{"formula": "WO3 (amorphous)", "case": "reaction W-O + HBr → W-Br + H-O of one molecule with one W-O bond, at one 2.02 Å bond picked for a low transition state, with the attacked W bonded to 5 O, and the leaving O to 2 W at an angle of 145° to the bond, in the product", "xc": "r2SCAN+rVV10", "remark": "a learned potential made the glass; other bonds change too; its cells are open ones, with large voids; the molecule splits at another bond first; the attacked bond doesn't fully break", "net charge on the attacked W by Bader partitioning [e]": 2.90, "leaving O Bader charge [e]": -1.25, "net atomic charge of the molecule's Br from Bader analysis [e]": -0.40, "atoms-in-molecules (AIM) net charge of the transferred hydrogen [e]": 0.68}